[WC] (100)-oriented FeCo2Ni surface (space group I-4m2), d_slab = 5.2 Å: workfunction = 4.40 eV
[PBE+D3(BJ)] W2SeTe3 (space group Pm), atomically thin sheet, 2-layer slab (remark: doubtful): workfunction = 4.67 eV